LDA gives Pca2₁ Hf0.25Zr0.75O2 with 6.25% Al on cation sites, compensated by vacancies on 1.56% of O sites (σ = 0, Zr23Hf7Al2O63 SQS (one configuration), lowest path found for P reversal of 32 f.u., no constraint on the path) (remark: not checked against measurements) a switching barrier of 29.6 meV per formula unit.

rev-vdW-DF2 gives Al(CH3)2(ads) on (Al,Sc)-terminated Al3Sc(111) with Cl preadsorbed at 8.6 nm⁻² (simulation cell of 1.16 nm² in the surface plane) (remark: the layer rearranges into a higher form than its reference, and a lower one may exist) a Al-C bond length within the adsorbate of 1.95 Å and a C-H bond length within the adsorbate of 1.10 Å.

LAK on r²SCAN geometries gives an O atom (bonded to 2 Ga and 1 Zn; 2.71 Å from the defect) at an O vacancy holding two H (charge +2; as one H on metal and a hydroxyl; the missing O was bonded to 1 Ga and 3 Zn; nearest metals Ga at 1.7 Å, Zn at 2.1 Å, Zn at 2.3 Å, Zn at 2.9 Å and Ga at 3.4 Å) in a-GaZnO (Ga:Zn = 1:2) (remark: such values missed their lab check; a learned potential made the glass) a quadrupole coupling C_Q of ¹⁷O of 5.18 MHz.

RPBE//rev-vdW-DF2 gives the reaction Al(C2H5)2(EtCp)* → Al(C2H5)2* + (EtCp)* on Al-terminated Ni2Al3(10-11) (remark: the top lies below the separated reactants or products) an energy of the transition state relative to the gas-phase reactant of -0.52 eV.

HSE06 gives Fe(Ti) in anatase (titanium dioxide) (net magnetization 5 μB (q = -1), 4 μB (q = -2)) a mass-weighted displacement ΔQ between the charge states (-1/-2) of 0.96 amu^½ Å and a largest displacement of an atom between the charge states (-1/-2) of 0.07 Å.

r²SCAN+rVV10 on rev-vdW-DF2 geometries predicts that an ordered monolayer of the thiol C12H10S (R-SH → RS* + ½ H2, R = biphenyl-4-yl) on (0001) face of bare cobalt (3.17 molecules/nm², 1 per cell) (remark: this kind of calculation missed its lab check; such changes were mostly too negative) has a change in work function on coating of -1.44 eV.

r²SCAN+rVV10//rev-vdW-DF2 gives the reaction Ni(tmeda)(CH3)Cl* → Ni(tmeda)Cl* + CH3* on Al-terminated NiAl(100) (tmeda: tetramethylethylenediamine) (remark: the same calculation in rev-vdW-DF2 missed its lab check; a bond is so stretched that an adsorbate may be little more than its pieces; the saddle has no imaginary mode on a rigid slab) an activation barrier from the adsorbed reactant of 0.36 eV.

r²SCAN+rVV10 predicts that B(Mo) in hexagonal molybdenum ditelluride (remark: this charge state isn't settled) has a distance from the B atom to its nearest neighbour, Te (charge 0) of 2.24 Å, a displacement of the B atom from the lattice site (charge 0) of 0.95 Å, a distance from the B atom to its nearest neighbour, Te (charge -1) of 2.23 Å and a displacement of the B atom from the lattice site (charge -1) of 0.92 Å.

all-electron r²SCAN ΔSCF on r²SCAN+rVV10 geometries predicts that an O atom (bonded to S; one of 2 alike) of gaseous sulfuryl chloride (SO2Cl2) (isolated molecular species) has a core-level O 1s binding-energy shift (relative to O bonded to 2 H in gaseous H2O) of -0.40 eV.

HSE06 gives Hf on Y's site next to interstitial O in cubic Y2O3 (Ia-3) (charge 0, spin 1/2, on the Y site with 6 O at a mean 2.28 Å, about C1 symmetry, nucleus: Y with 7 O at 2.23 to 2.52 Å, 2.52 Å from the atom with the most spin) (remark: this charge is never the stable one) a net spin on the atom (in its Voronoi cell) of 0.005 electrons, a net p spin on the atom (in its PAW sphere) of 0.005 electrons, a net d spin on the atom (in its PAW sphere) of 0.004 electrons and a net f spin on the atom (in its PAW sphere) of 0.002 electrons.

r2SCAN gives the substitutional Ti-S pair (both on Mo sites) in molybdenum (Mo) (No. 229) (separated by 4.30 Å, their lattice sites by 4.46 Å, 2 host atoms adjacent to both, 108-site supercell) a shortest S-Mo distance of 2.59 Å and a displacement of S off the lattice site of 0.22 Å.

PBEsol predicts that the band of the antisymmetric deformation of CH3 bonded to N (mixed with the umbrella of CH3 bonded to N; the higher in wavenumber of 2 such; 16 modes per cell) at the reacting site after the step Hf(NMe2)4 → Hf(NMe2)3* + NMe2* on Ru(0001) surface with a (2×2) overlayer of O in hcp hollows at 0.25 ML coverage (lateral cell size 1.0 nm²) (remark: not checked against measurements; the product may have lower forms) has an infrared intensity (per cell, field normal to the surface) of 13 km/mol.

LAK on r²SCAN geometries predicts that α-Ga2O3 (R-3c) with Ce on 6.25% of the Ga sites (2.6×10²¹ cm⁻³) (periodic array of neutral dopants, at the undoped r2SCAN lattice, no spin-orbit coupling) (remark: the same calculation in HSE06 missed its lab check; dopant states pin the Fermi level, so the carrier count is an estimate) has an optical effective mass along c (undoped host with as many electrons in rigid bands) of 0.289 m_e and an optical effective mass perpendicular to c (undoped host with as many electrons in rigid bands) of 0.283 m_e.

rev-vdW-DF2 gives HfH(cyclo[CCHCHCHCH])Cp adsorbed on Hf/N-terminated HfN(100) a shortest bond from adsorbate Hf to surface N of 2.36 Å, a shortest bond from adsorbate Hf to surface Hf of 3.34 Å, a shortest bond from adsorbate C to surface Hf of 2.24 Å, a shortest bond from adsorbate H to surface Hf of 2.04 Å, a longest Hf-C bond length within the adsorbate of 2.59 Å and a longest C-C bond length within the adsorbate of 1.45 Å.

LAK on r²SCAN geometries predicts that a Ga atom (bonded to 5 O; to 4 O without the defect; 3.43 Å from the defect) at interstitial H (charge -1; as a hydroxyl; nearest metals Ga at 2.5 Å, Ga at 2.6 Å, Ga at 3.1 Å, Ga at 3.1 Å and Ga at 3.2 Å) in amorphous Ga2O3 (a-Ga2O3) (remark: such values missed their lab check; a learned potential made the glass; metals trap two of the electrons; includes a lasting rearrangement of the glass) has a quadrupole coupling C_Q of ⁷¹Ga of -25.1 MHz.

HSE06 ΔSCF on r²SCAN+rVV10 geometries gives a C atom (bonded to 3 H and C; one of 3 alike) of intact adsorbed (3-aminopropyl)triethoxysilane on SiO2 (amorphous, 4.1 surface F per nm²) (adsorption density 0.69 nm⁻²) (remark: its lab check passed, but had no case like this; one small patch, and a learned potential made the glass; the surface is metastable, as it has a lower form) a core-level C 1s binding energy (from the vacuum level of the adsorbate-free surface, calibrated to one measured line) of 290.97 eV.

G0W0@ωB97X-D3(BJ)//ωB97X-D3(BJ) gives gaseous MoO2(acac)2 (name: bis(acetylacetonato)dioxomolybdenum) (remark: not checked against measurements) a binding energy of occupied level 13 (counted from the highest, with levels of like energy grouped) of 14.0 eV, a binding energy of occupied level 14 (counted from the highest, with levels of like energy grouped) of 14.3 eV, a binding energy of occupied level 15 (counted from the highest, with levels of like energy grouped) of 14.5 eV, a binding energy of occupied level 16 (counted from the highest, with levels of like energy grouped) of 14.6 eV, a binding energy of occupied level 17 (counted from the highest, with levels of like energy grouped) of 14.9 eV and a binding energy of occupied level 18 (counted from the highest, with levels of like energy grouped) of 15.2 eV.

a collision-limit estimate on PBE0-D3(BJ) gives the gas-phase reaction Hf(NEt2)(OMe)3 → Hf(OMe)3 + NEt2 (remark: not checked against measurements) a log10 of an upper bound on the high-pressure rate constant in s⁻¹ (200 °C) of -19.1, a log10 of an upper bound on the high-pressure rate constant in s⁻¹ (300 °C) of -12.2 and a log10 of an upper bound on the high-pressure rate constant in s⁻¹ (400 °C) of -7.4.

optB86b-vdW on r²SCAN geometries gives Al vacancy (V(Al)) diffusion in OsAl (No. 221) (host-atom diffusion) (remark: not checked against measurements; activation energies built on it missed their lab check) a migration barrier (in all three dimensions) of 3.50 eV.

rev-vdW-DF2 predicts that an ordered monolayer of the amine C12H27N (R-NH2 → RNH2*, R = dodecyl) on clean (001) surface of monoclinic ZrO2 (remark: this kind of calculation missed its lab check; at one density or more, includes a rearrangement of the surface) has a packing density with the lowest energy per molecule (out of 2.48 and 3.73) of 2.48 molecules/nm².

r²SCAN-D4/SMD//B3LYP-D4 gives CH3C(O)OOH + SiF(OH)2(CH2SiH3) → CH3COOH + SiF(OH)2(OCH2SiH3) (in water) (undissociated solutes at 1 mol L⁻¹ in pure water, no explicit solvent molecules) (remark: checked against only a few measurements) a Gibbs energy of reaction at 25 °C of -290.5 kJ/mol.

RPBE on r²SCAN geometries predicts that vacancy-mediated migration of Ir in ruthenium monosilicide (RuSi) (No. 221) (on the Si sublattice, in a pair with one Si vacancy) (remark: the same calculation in r2SCAN missed its lab check; an upper bound) has an activation energy of diffusion at a fixed vacancy concentration of 1.52 eV.

HSE06 predicts that an N-vacancy defect near the interface of pseudomorphically strained Al0.5Ga0.5N on GaN(0001) (4.2 Å inside GaN from its Ga-polar (0001) interface with Al0.5Ga0.5N (interface 1), bonded to 4 Ga) (remark: one site in one model; a metastable level; this method missed its lab check) has a transition level above valence band of GaN (+3/+2) of 0.52 eV, a transition level below conduction band of GaN (+3/+2) of 2.70 eV, a transition level above valence band of Al0.5Ga0.5N (+3/+2) of 0.95 eV, a transition level below conduction band of Al0.5Ga0.5N (+3/+2) of 3.20 eV, a transition level above valence band of GaN (+2/+1) of 0.42 eV and a transition level below conduction band of GaN (+2/+1) of 2.79 eV.

RPBE//rev-vdW-DF2 predicts that the reaction Pt(CH2CHCH2)* + O* → Pt(CH2CHCH)* + OH* on Pt(111) has an activation barrier from the separately adsorbed reactants of 1.45 eV.

LAK on r²SCAN geometries predicts that a Ga atom (bonded to 6 O; to 5 O without the defect; 3.41 Å from the defect) at an O vacancy (charge +2; the missing O was bonded to 2 In and 1 Ga; nearest metals Ga at 2.0 Å, In at 2.2 Å, In at 2.6 Å, In at 3.0 Å and Ga at 3.4 Å) in amorphous In-Ga oxide (In:Ga = 2:1) (remark: such values missed their lab check; a learned potential made the glass) has a quadrupole coupling C_Q of ⁷¹Ga of -13.7 MHz.

rev-vdW-DF2 gives Rh(EtCp)(cod) adsorbed on Rh(211) precovered with 1.1 (EtCp) per nm² (1.78 nm² cell, cod: 1,5-cyclooctadiene) (remark: this method missed its lab check on clean surfaces; an adsorbate's ring lies on the surface, and has nearly left its metal) an adsorption energy (negative if bound) of -2.64 eV.

HSE06+rVV10 on r²SCAN+rVV10 geometries predicts that one Pb atom on free-standing monolayer 1T-PtSe2 with one Se vacancy in the upper face (where it lands from above, in a periodic sheet of 47 atoms) has a highest filled level relative to the vacuum (on the atom's side) of -5.61 eV and a lowest empty level relative to the vacuum (on the atom's side) of -4.71 eV.

r²SCAN+rVV10 predicts that a bilayer of WSSe (S-W-Se from the bottom) on WSSe (Se-W-S from the bottom) sliding from AbA BcB to AbA CaC stacking (under a vertical pressure of 8 GPa, sites lettered from the bottom, anions in capitals) (remark: not checked against measurements) has an energy of a shear domain wall (Frenkel-Kontorova model) of 1.860 eV/nm, an energy of a tensile domain wall (Frenkel-Kontorova model) of 2.953 eV/nm and a width of a tensile domain wall (Frenkel-Kontorova model) of 3.55 nm.

B3LYP-D4/C-PCM predicts that the first intermediate in the aqueous cleavage of the Si-C bond of SiF3-CH2OH (a cluster model of a low-k film, as made or after a plasma) by F⁻ (3 further explicit waters, etchant at 1 mol/L, associative path; at this point: adduct) has a Si-C distance (bond to the leaving group) of 1.887 Å.

r²SCAN+rVV10 on rev-vdW-DF2 geometries gives an ordered monolayer of the thiol C4H10S (R-SH → RS* + ½ H2, R = butyl) on pristine tetragonal W2N (001), isostructural with β-Mo2N (3.64 molecules/nm², 2 per cell) (remark: not checked against measurements; the uncoated surface has a lower, rebuilt form) a reaction energy per molecule (from the uncoated surface and the gas, negative if favourable) of -2.68 eV.

r2SCAN gives C(i) in carbon (C) (No. 227) (M_tot = 1 μ_B at q = -1, M_tot = 0 μ_B at q = -2, metastable state at q = -1) (remark: one charge would lose its carrier to a band; such energies were too low in their lab check) a vertical emission energy if radiative (hole capture at charge -2) of 4.32 eV.

r²SCAN+rVV10//rev-vdW-DF2 predicts that the surface reaction Si2H6* → SiH3SiH2* + H* over Ir(111) at a Me-amd coverage of 2.5 per nm² (1.61 nm² cell, Me-amd: N,N'-dimethylacetamidinate) (remark: the same calculation in rev-vdW-DF2 missed its lab check on clean surfaces' barriers; it may split as it lands; the saddle is mainly another motion than the bond's breaking; further bonds break past the saddle) has an activation barrier from the adsorbed reactant of 0.18 eV.